ωB97M-V/SMD//B3LYP-D4 with no outer waters run on aqueous [Ba(HPO4)(H2O)7], distorted dodecahedral, singlet, ligand bound by 1 phosphoryl O, protonated at phosphoryl O; ligand, in any protonation state: phosphate finished: Wiberg bond order from barium to the ligand's phosphoryl O = 0.06, minimum barium–water Wiberg bond index = 0.03, WBI_max(Ba–OH₂) = 0.04